Calculated properties

At the MEAM (force field) level, Ni3W in P63/mmc (biaxial ε∥ = +1.2%, (11-20) plane) shows a strain energy Es of 4.469 meV atom⁻¹ and a mean in-plane stress σ∥ (positive = tensile) of 5.236 GPa.
At the DFT-r2SCAN level, AsCsK2O4 in I-42m (-1% [110] uniaxial strain) shows a strain energy Es of 0.099 meV atom⁻¹ and a uniaxial tensile stress (negative in compression) of -0.150 GPa.
At the MEAM (force field) level, WNi8 in I4/mmm (-2.4% uniaxial strain along [100]) shows a strain energy Es of 6.019 meV atom⁻¹ and a uniaxial tensile stress (negative in compression) of -7.465 GPa.
According to DFT-HSE06, BCaNPd in P4/nmm (under biaxial strain of +3% in the (110) plane, other dimensions fixed) (remark: doubtful) has a strain energy Es of 20.36 meV atom⁻¹.
At the MACE-MPA-0 (machine-learned potential) level, NbRh5V4 in P4/mmm (+1.2% [100] uniaxial strain) shows a strain energy Es of 1.824 meV atom⁻¹ and a uniaxial tensile stress (negative in compression) of 3.363 GPa.
At the DFT-PBEsol level, In3S4 in Cmmm (under uniaxial strain of -3% in the [010] direction, other dimensions fixed) (remark: doubtful) shows a strain energy Es of 8.419 meV atom⁻¹.
At the PET-OMat-S (machine-learned potential) level, HKNaP in P3m1 (+3% [11-20] uniaxial strain) shows a strain energy Es of 2.054 meV atom⁻¹ and a uniaxial tensile stress (negative in compression) of 0.923 GPa.
At the PET-OMat-S (machine-learned potential) level, Ag2HfS2Se in C2/m (-2% [010] uniaxial strain) shows a strain energy Es of 1.718 meV atom⁻¹ and a uniaxial tensile stress (negative in compression) of -1.174 GPa.
At the r2SCAN+rVV10 level, MoO3 in Cmcm (-0.5% [010] uniaxial strain) shows a strain energy Es of 0.130 meV atom⁻¹ and a uniaxial tensile stress (negative in compression) of -0.216 GPa.
At the SevenNet-l3i5+D3(BJ) (machine-learned potential) level, Rb3NbO4 in I-42m (+1.5% biaxial strain in the (100) plane) shows a strain energy Es of 1.075 meV atom⁻¹ and a mean in-plane stress σ∥ (positive = tensile) of 0.475 GPa.
At the PET-OMat-S (machine-learned potential) level, Co3NiPd4 in Pmm2 (under uniaxial strain of +1% in the [010] direction, other dimensions fixed) shows a strain energy Es of 1.148 meV atom⁻¹ and a uniaxial tensile stress (negative in compression) of 2.739 GPa.
According to DFT-r2SCAN, X2-O5SiY2 in C2/c (biaxial ε∥ = +2%, (001) plane) has a strain energy Es of 7.112 meV atom⁻¹ and a mean in-plane stress σ∥ (positive = tensile) of 4.443 GPa.